{"formula": "Al1 B7 Nb8 O32", "sg": "I4̄2m, #121", "xc": "r²SCANh", "volume [Å³/atom]": 9.0}
{"formula": "B2 Ba1 La1 N2 Pd2", "sg": "P4/nmm, #129", "xc": "r²SCAN", "volume [Å³/atom]": 15.5}